| formula | space group | system | theory | remark | result |
|---|---|---|---|---|---|
| Pb3SnS4 | No. 123 | - | DFT (r2SCAN) | - | formation energy -0.62 eV per atom |
| Be2Zn2Te3Se | No. 5 | - | hybrid DFT (HSE06) | - | max. Γ phonon freq. (computed cell) 486.2 cm⁻¹; ΔH_mix relative to BeZnTe2 (I-42d) and BeZnSe2 (I-42d) 15.79 meV per atom |
| TiVSi | P4/nmm | - | optB88-vdW | - | atomic volume 14.6 Å3/atom |
| La3PS2 | No. 71 | - | DFT-PBEsol | - | atomic volume 25.2 Å3/atom |
| Pb3ZnSeTe3 | No. 6 | - | hybrid DFT (HSE06) | - | calculated E_gap 0.79 eV |
| LaGaOSe2 | No. 57 | - | DFT-PBEsol | - | Debye temperature from elastic constants 300.7 K |
| Cu2SiSe3 | No. 44 | - | mBEEF | doubtful: the gap is so narrow that the bands may be crossed or inverted | calculated minimum direct band gap 0.111 eV |
| AlB4N3P2 | No. 160 | -2% biaxial strain in the (0001) plane | hybrid DFT (HSE06) | - | calculated E_gap 0.86 eV |
| CsLiOsO4 | No. 82 | - | DFT-PBEsol | - | VRH shear modulus G 6.54 GPa; Young's modulus E in the Hill approximation 17.23 GPa; elastic constant C11 30.47 GPa; elastic constant C12 2.83 GPa; elastic constant C13 11.38 GPa |
| MgCdTeS | No. 6 | +3.6% shear strain between [001] and [010] | DFT-PBEsol | - | minimum optical phonon frequency ω_min at the Γ point (imaginary modes negative) 24.55 cm⁻¹ |
| NbIrLi | No. 189 | - | PET-OMat-S (machine-learned potential) | - | bulk modulus B_0 165 GPa |
| Nb5TaSn2 | No. 115 | - | DFT (r2SCAN) | - | formation energy -0.21 eV per atom |
| MgInBr2Cl | No. 123 | - | DFT-PBEsol | - | average electron effective mass 0.30 mₑ |
| HfTi3Si2 | No. 164 | - | MACE-MPA-0 (machine-learned potential) | - | elastic constant C44 74.82 GPa; Poisson's ratio (Hill) 0.284; longitudinal sound velocity v_l (polycrystalline) 6.278 km/s; transverse acoustic velocity v_T in polycrystalline form 3.447 km/s; Debye temperature from elastic constants 455.0 K |
| CoGa2Se4 | No. 121 | -0.75% biaxial strain in the (001) plane | DFT (r2SCAN) | - | net spin moment 0.00 μB/atom |
| Ti3Ni2Ag3 | No. 189 | - | DFT-PBEsol | - | bulk modulus B_0 145 GPa |
| Cu2GaBS4 | No. 121 | - | DFT (r2SCAN) | doubtful | direction-averaged optical dielectric constant 7.581; polarization-averaged long-wavelength refractive index 2.753 |
| Ta2Zr2GeSi | No. 99 | - | RPA@r²SCAN | - | formation energy -0.28 eV per atom |
| Ca2MgTe2S | No. 71 | - | DD-r²SCANH | - | calculated E_gap 3.31 eV |
| TiSn2S3Se3 | No. 156 | on the lattice of ZrSn2S3Se3 | HSE06+D3(BJ) | - | calculated E_gap 1.06 eV |
| Rb2HgZnF6 | No. 225 | - | PET-MAD-S 1.6 (machine-learned potential) | - | formation energy -2.53 eV per atom |
| Fe2Si | No. 164 | +1% biaxial strain in the (0001) plane | TM | - | DOS within ~0.2 eV of E_F 0.446 states/eV per atom; spin polarization near the Fermi level 82.44 %; maximum local spin moment 2.588 μ_B; strain energy 3.614 meV per atom; mean in-plane stress σ_∥ (positive = tensile) 5.622 GPa |
| Ni2Al3In | No. 224 | - | DFT-PBEsol | - | atomic volume 16.0 Å3/atom |
| LaRh2B2N | I4/mmm | - | DFT (r2SCAN) | - | atomic volume 12.6 Å3/atom |
| CaAuMnSi2 | No. 119 | - | hybrid DFT (HSE06) | - | atomic volume 18.7 Å3/atom |
| SrNiAuZn2 | No. 63 | - | MACE-MPA-0 (machine-learned potential) | - | formation energy -0.36 eV per atom |
| SrCu2SiS3Se | P1 | - | DFT-PBEsol | without LO-TO splitting | highest-frequency Γ mode without LO–TO splitting 492 cm⁻¹ |
| CuIn2PSe2 | No. 119 | - | PET-OMAD-S (machine-learned potential) | - | elastic constant C44 33.25 GPa; Poisson's ratio (Hill) 0.328; longitudinal sound velocity v_l (polycrystalline) 4.139 km/s; transverse acoustic velocity v_T in polycrystalline form 2.093 km/s; Debye temperature from elastic constants 240.5 K |
| Sc3Cu3SiGe2 | No. 189 | - | PET-OMat-S (machine-learned potential) | - | minimum optical phonon frequency ω_min at the Γ point (imaginary modes negative) 112.9 cm⁻¹ |
| CaAu2Si2 | No. 139 | - | optPBE-vdW | - | formation energy -0.45 eV per atom |
| Mg7Sn | Fm-3m | - | PET-MAD-S 1.6 (machine-learned potential) | - | bulk modulus B_0 41 GPa |
| K2AlH5 | No. 123 | - | PBEsol+D3(BJ) | - | average electron effective mass 0.47 mₑ |